Compound & Space group & Case & Method & Remark & Result & experiment \\
\hline
indium(III) phosphide & - & (001) biaxial strain, ε = -4.5% & SCAN & - & theoretical band gap 1.02 eV & unstrained InP (cubic (-43m), F-43m): band gap = 1.35 eV \\
magnesium dichloride & - & two-dimensional (2D) nanosheet & PBEsol & - & mean distance to the nearest neighbour 2.496 Å; height between the outermost atoms 2.745 Å; lattice constant a 3.610 Å; mean distance from the Mg site to its 6 nearest neighbours 2.496 Å & - \\
H4MgCdO4 & - & two-dimensional (2D) nanosheet, biaxial strain ε_∥ = +1% & PBE & - & ionization energy 4.19 eV & - \\
AlB7N8 & Cm & at 4 GPa & PBE+D3(BJ) & - & volume 8.4 Å³/atom & - \\
Sc2O2Se & I4/mmm & - & PBE & - & hole mass (harmonic mean over directions) 0.495 m_e & - \\
Cs2SnBr3I3 & Fmm2 & - & PBE & - & mean electron effective mass 0.24 m_e & - \\
Sc2InHf2N5 & R-3m & at p = 6 GPa & PBE & doubtful: the gap is so narrow that the bands may be crossed or inverted & theoretical smallest direct gap 0.726 eV & - \\
Cd3HgZnTe5 & Cm & - & MACE-MPA-0 (machine-learned potential) & - & volume 35.3 Å³/atom & - \\